Computed values

According to r²SCAN+rVV10, beta-Si3N4 [P63/m] (at 6 GPa) has a computed band gap of 5.05 eV. Measurements on Si3N4 (amorphous) at ambient pressure find a band gap of 5.0 eV (stoichiometric). At the PBEsol level, tetragonal BaMg3Te4 [P4/mmm] shows an average volume per atom of 30.7 Å³/atom. At the mBEEF level, tetragonal CoPt2Ni2 [I4mm] (remark: doubtful: it includes the strain energy of another functional's geometry) shows an enthalpy of formation of -0.12 eV atom⁻¹. According to r²SCAN, Nb2Mo2CN3 [P2/m] has an electronic DOS in a window of about ±0.2 eV centered on the Fermi energy of 0.256 states/eV per atom.